Computed values

- the gas-phase dissociation CHFCl2 → CHCl2 + F: CCSD(T)//ωB97X-D3(BJ) (remark: not checked against measurements) bond dissociation energy at 0 K 4.62 eV
- amorphous In-Ga-Zn-O (In:Ga:Zn = 4:1:1), H atom (neighbours Zn at 1.73 Å (which has 4 O), Ga at 1.74 Å (4 O); nearest O at 2.52 and 2.57 Å) at an O vacancy holding one H (charge -1; as H on metal; the missing O was bonded to 2 In, 1 Ga and 1 Zn; nearest metals Zn at 1.8 Å, In at 1.8 Å, Zn at 2.5 Å, In at 2.7 Å and In at 3.5 Å): LAK on r2SCAN geometries (remark: such values missed their lab check, which had only other elements; a learned potential made the glass; it may ionize in a larger cell; metals trap two of the electrons, and in HSE06 such forms are almost never as stable as charge +1) quadrupole coupling C_Q of ²H 0.053 MHz, field-gradient asymmetry η 0.33
- interstitial H near the interface of amorphous Al2O3 on amorphous In3GaZn2O8, 0.2 Å into the amorphous Al2O3 from interface 2, bonded to 1 O at charge +1, bonded to 1 Ga at charge -1: HSE06 hybrid DFT (remark: one site in one model; one charge is only metastable; this method missed its lab check; includes rebonding) mass-weighted displacement ΔQ between the charge states (+1/-1) 13.9 amu^½ Å
- dissociative attachment of a free electron to InF2(OH) (gas phase, products InF(OH)⁻ and F): ωB97M-V//ωB97X-D3(BJ) (remark: not checked against measurements) thermochemical threshold energy at 0 K 1.66 eV
- gaseous Ru(tBu-dad), name: (1,4-di-tert-butyl-1,4-diazabutadiene)ruthenium: ωB97M-V//ωB97X-D3(BJ) (remark: a ground state's spin is unsure; spin-contaminated) change in the cation's energy on relaxing from the neutral's geometry -0.34 eV
- glassy Ga2O3, O atom (bonded to 3 Ga; 3.74 Å from the defect) at an O vacancy holding two H (charge +2; as one H on metal and a hydroxyl; the missing O was bonded to 3 Ga; nearest metals Ga at 1.8 Å, Ga at 1.9 Å, Ga at 2.4 Å, Ga at 3.1 Å and Ga at 3.5 Å): LAK on r2SCAN geometries (remark: such values missed their lab check; a learned potential made the glass) quadrupole coupling C_Q of ¹⁷O 5.50 MHz
- IrAl (space group Pm-3m, cubic), V_Al–N complex, N with 3 Al and 2 Ir neighbors: r2SCAN meta-GGA (remark: the real crystal is probably full of vacancies, unlike this ideal one; rough, from a coarse k-mesh) relaxation volume 4.5 Å³
- the gas-phase ion-pair formation e⁻ + Te(CF3)Cl → Te(CF3)⁺ + Cl⁻ + e⁻: r2SCAN-D4//ωB97X-D3(BJ) (remark: not checked against measurements) thermochemical threshold energy at 0 K 8.17 eV
- the product complex of the gas-phase protolysis IrF6 + (CH3)3CNH2 → Ir((CH3)3CNH)F5 + HF, quartet: ωB97X-D3(BJ) entropy at 298 K and 1 bar relative to the separated reactants -132.0 J/(mol K), total Hirshfeld charge on the first reactant's atoms -0.48 e, net spin population on the first reactant's atoms 2.11
- bare Ru(0001) surface, reaction RuO4 → RuO3* + O* at a full inhibitor layer of 3-hexyne (bound by hexyne → C6H9* + ½ H2; 3.2 per nm²), surface cell area 1.57 nm²: r2SCAN+rVV10 (remark: not checked against measurements; from a constrained structure, not a true saddle; the top may be a constrained point on the way into the layer) transition-state energy (relative to the separated reactants) -1.00 eV, shift of the transition-state energy by the inhibitor (inhibited less uninhibited surface, each at its best site) 4.26 eV
- amorphous In-Ga oxide (In:Ga = 3:1), O atom (of those within 4 Å) whose 1s level changes most at interstitial H (charge -1): r2SCAN ΔSCF (remark: not checked against measurements; a learned potential made the glass; some sites aren't minima in HSE06; some sites include a lasting rearrangement of the glass; most sites probably have a lower form) scatter (1σ) of the core-level O 1s binding-energy shift (over 16 sites) 0.38 eV
- gaseous SiH2ClI, name: chloroiodosilane: CCSD(T)//ωB97X-D3(BJ) vertical ionization energy 9.97 eV, adiabatic ionization energy 9.73 eV
- F on O's site in amorphous In-Ga-Zn oxide (In:Ga:Zn = 2:3:1), at an O site originally bonded to Ga at 1.84 Å, Ga at 1.87 Å, In at 2.07 Å, Fermi level at the conduction band minimum, against ½F2 and ½O2: HSE06 hybrid DFT (remark: a learned potential made the glass; not checked against measurements; one site in one model) formation energy (charge +1) -0.35 eV
- ZnInGaO4 (space group R3m, rhombohedral), point defect Pt_In, ordered structure, +1 charge state: r2SCAN meta-GGA distance from Pt to O (the 6 nearest O) 2.05 Å, stretching force constant between Pt and O (the 6 nearest O) 9.9 eV/Å²
- chlorine at a Σ7 (321)[-111] symmetrical tilt grain boundary in body-centered cubic molybdenum, GB solute coverage = 1.08 atoms nm⁻²: DFT (PBEsol) (remark: the same calculation in r2SCAN missed its lab check) segregation energy from its most stable site in bulk Mo (negative if bound) (most stable site) -1.96 eV
- isolated neutral He–Tl atom pair, lowest electronic state found, relative to the separated-atom limit: scalar-relativistic ωB97M-V (remark: not checked against measurements; lacks spin-orbit coupling, which matters here) interaction energy (0.6 Å apart) 163.6 eV, interaction energy (0.7 Å apart) 100.1 eV, interaction energy (0.8 Å apart) 63.70 eV, interaction energy (0.9 Å apart) 41.45 eV, interaction energy (1 Å apart) 27.33 eV, interaction energy (1.1 Å apart) 18.24 eV
- a shorted capacitor of tetragonal (P4mm) BaTiO3 (001) between RuO2-ended SrRuO3(001) electrodes, 17 cation planes thick, ending in BaO, at -1% biaxial strain, cubic perovskite SrRuO3 strained to fit the film, abrupt single-domain model: PBEsol on r2SCAN+rVV10 geometries (remark: the same calculation in r2SCAN+rVV10 missed its lab check; sensitive to spin; a band edge is near the Fermi level in r2SCAN+rVV10, so carriers may spill into the film; includes any change in the interface's bonding) change in the electron barrier on polarization switching (pointing away from the electrode minus toward it) 0.88 eV
- gaseous ReF4⁺, cation of: rhenium tetrafluoride: ωB97M-V//ωB97X-D3(BJ) ground-state spin multiplicity 3
- gas-phase dissociation ReO3Me → ReO3 + CH3: CCSD(T)//ωB97X-D3(BJ) (remark: not checked against measurements) bond dissociation energy at 0 K 3.43 eV
- NO adsorbate layer on the Si termination of C49-TiSi2(021) (axis convention a < c < b), supercell area of 1.36 nm²: r2SCAN+rVV10//rev-vdW-DF2 (remark: not checked against measurements; at best metastable in rev-vdW-DF2) mean adsorption energy per adsorbate (negative if bound) (3.7 per nm²) -2.62 eV
- the gas-phase reaction Ru(PhEt)(chd) → Ru(PhEt) + chd, PhEt: ethylbenzene, chd: 1,3-cyclohexadiene: RPBE//PBE0-D3(BJ) (remark: not checked against measurements) reaction enthalpy at 298 K 287.4 kJ/mol
- the aqueous cleavage of the Si-O bond of Si(CH3)(OH)2-OSiH3 (a cluster model of a low-k organosilicate) by H2SO4, 3 further explicit waters, etchant at 1 mol/L, its parts already together, an alternative to the lowest path found, associative path: PBE0-D3(BJ)/SMD//B3LYP-D4 (remark: this method missed its lab check) Gibbs energy barrier at 25 °C (largest rise from the reactants or any minimum reached first) 81.6 kJ/mol
- α-quartz GeO2 (space group P3121, trigonal), point defect V_Ge, charge -1, spin 1/2, about C1 symmetry, nucleus: Ge with 4 O at 1.73 to 1.74 Å, 4.42 Å from the atom with the most spin: HSE06 hybrid DFT (remark: this charge is never the stable one; the isotropic part lacks core polarization) isotropic ⁷³Ge hyperfine coupling a 0.85 MHz, axial ⁷³Ge hyperfine coupling b (A∥ = a + 2b) 0.03 MHz
- the first transition state in the aqueous oxidation of the Ge-Sn bond of Ge(OH)3-SnH3 (a cluster model of GeSn) by H2O2, 3 further explicit waters, etchant at 1 mol/L, multistep oxidation; at this point: Ge-O forms and 3 H transfers: ωB97M-V/SMD//B3LYP-D4 Ge-Sn Wiberg bond order (bond to the leaving group) 0.86, intrinsic atomic orbital charge on the central Ge 1.24 e, intrinsic atomic orbital charge on the leaving Sn 0.52 e, Ge-O Wiberg bond order (forming bond) 0.38
- an extra Li atom in amorphous AlN, charge +1, mean over cells: r2SCAN meta-GGA (remark: a learned potential made the glass) Bader charge of Li (at the start of migration) 0.87 e, net spin moment (at the start of migration) 0 μB, distance from Li to its nearest atom (at the start of migration) 1.90 Å, strain energy of the glass (at the start of migration) 0.66 eV
- elementary step CH3Br* → CH3* + Br* on Si-terminated MoSi2(10-11) (hexagonal phase): harmonic transition-state theory on optB88-vdW//rev-vdW-DF2 (remark: the same calculation in rev-vdW-DF2 missed its lab check on barriers) log10 of the forward rate constant in s⁻¹ (200 °C) 3.9, log10 of the forward rate constant in s⁻¹ (300 °C) 5.2, log10 of the forward rate constant in s⁻¹ (400 °C) 6.2, log10 of the reaction probability per collision from the gas (300 °C) -5.7
- the aqueous conversion of [SrCl(H2O)7]⁺ (square antiprismatic, singlet) to [SrCl(H2O)5]⁺ (octahedral, singlet), balanced by liquid water: PBE0-D3(BJ)/SMD//B3LYP-D4 with no outer waters (remark: not checked against measurements) standard Gibbs energy change at 25 °C 1.7 kJ/mol
- D022 TaNi3 (space group I4/mmm): RPBE (remark: not checked against measurements) ballistic conductance per area (across the (001) plane) 0.489 ×10¹⁵ S/m², ballistic conductance per area (across the (100) plane) 0.539 ×10¹⁵ S/m², ballistic conductance per area (across the (110) plane) 0.587 ×10¹⁵ S/m², ballistic conductance per area (across the (101) plane) 0.529 ×10¹⁵ S/m², ballistic conductance per area (across the (111) plane) 0.575 ×10¹⁵ S/m², ballistic conductance per area (mean over all planes) 0.541 ×10¹⁵ S/m²
- diamond cubic Si (space group Fd-3m, cubic), point defect Nb_i, charge +1, spin 1, about C3v symmetry, nucleus: Nb with 10 Si at 2.44 to 2.81 Å, part of the defect and with the most spin: r2SCAN on HSE06 geometries (remark: transition-metal guests' couplings missed their lab check; sensitive to the k-mesh; the orbital term is left out, and may be large; in a test radical the isotropic part was over 25% off the all-electron value) axial ⁹³Nb hyperfine coupling b (A∥ = a + 2b) -13.0 MHz
- anatase TiO2 (space group I41/amd), Pt on Ti's site: HSE06 hybrid DFT (remark: spin-orbit coupling matters here, and is left out; less sure for a partly filled d or f shell; the host's gap is unsure) transition level above valence band (0/-2) 3.34 eV, transition level below conduction band (0/-2) 0.34 eV
- TiCl4/α-Al2O3(0001) (clean surface), non-dissociative adsorption, θ = 0.73 nm⁻²: HSE06-D3//r2SCAN+rVV10 (remark: not checked against measurements; partly dissociated, with a bond stretched by over 18%) adsorption energy (negative if bound) -3.72 eV
- GaEt3 adsorbed on Si0.5Ge0.5(100)-(2×1), with one Cl on each dimer atom, non-dissociative adsorption, θ = 0.82 nm⁻²: r2SCAN+rVV10 (remark: not checked against measurements; one random arrangement of the alloy; at best metastable, as a reacted form is lower in r2SCAN+rVV10) adsorption energy (negative if bound) -0.57 eV